r²SCAN with HSE06's shift predicts that amorphous In9Ge23Sb5Se63 (remark: a learned potential made the glass; this method failed a lab check: Tauc gap, between like materials) has a theoretical Tauc gap of 1.535 eV.

r²SCAN with HSE06's shift gives amorphous Ti65Ga13La12Hf10 oxide (remark: a learned potential made the glass) a theoretical Tauc gap of 4.183 eV and a refractive index at 633 nm of 2.269.

r²SCAN with HSE06's shift gives amorphous Ge26Se61S13 (remark: a learned potential made the glass; this method failed a lab check: Tauc gap, between like materials) a theoretical Tauc gap of 1.882 eV.

r²SCAN with HSE06's shift gives amorphous Ge20Sb29Te44Se7 (remark: a learned potential made the glass; this method failed a lab check: Tauc gap, between like materials) a theoretical Tauc gap of 0.444 eV.